BiTeCl (P6₃mc), two-dimensional structure, 1 layer by PBE+D3(BJ) → cleavage energy E_cl 0.30 J/m²
ordered Hf₀.₅Zr₀.₅NbO₄ (P422), neutral Nb vacancy (V_Nb), 24-atom cell by GGA-PBE → average outward displacement of the defect's nearest neighbors 0.544 Å, maximum host-atom displacement 0.573 Å
ordered Zr₀.₇₅Ti₀.₂₅O₂ (I-42m), neutral O vacancy (V_O) (4-fold site), 24-atom cell, from the pure elements by GGA-PBEsol → formation energy 5.68 eV
Sb₂SSeTe (R3m), two-dimensional structure, 3 layers by HSE06@PBE (remark: doubtful) → ionisation energy 4.91 eV
ScGaIn₂O₆ (R3) by GGA-PBEsol → formation enthalpy -2.20 eV/atom
YScAlN₃ (P3m1) by GGA-PBEsol → cell volume per atom 11.2 Å³ per atom
ordered Mg₀.₅Cd₀.₅S₀.₅Se₀.₅ (P3m1), Sb-on-Mg substitution (Sb_Mg), 1 in 9 by PBEsol+D3(BJ) (remark: doubtful: the moment doesn't fit the electron count, so bands are partly filled on this k-mesh) → theoretical largest energy gap near the Fermi level 1.047 eV, theoretical gap between the highest occupied and lowest unoccupied levels 0.000 eV
PdS₂ (Pbca), Cu-on-Pd substitution (Cu_Pd), 1 in 8 by LDA (remark: doubtful: it includes the strain energy of another functional's geometry) → ΔE_sub 0.45 eV
Li4Ti2SiGeO10 (P-4m2) by GGA-PBE → orientationally averaged effective hole mass (harmonic average) 1.510 m₀
In₇Bi (P-6m2), neutral In vacancy (V_In) (site 2 of 3), 24-atom cell by PBE+D3(BJ) → density of states within about 0.4 eV of the Fermi energy 0.518 states/eV per atom
CsC8 (P6/mmm) by SevenNet-l3i5 (machine-learned potential) → cell volume per atom 14.5 Å³ per atom
La2GeI2 (C2/m) by PET-OMAD-S+D3(BJ) (machine-learned potential) → shear modulus (VRH average) 8.21 GPa, VRH Young's modulus 22.44 GPa, VRH Poisson's ratio 0.366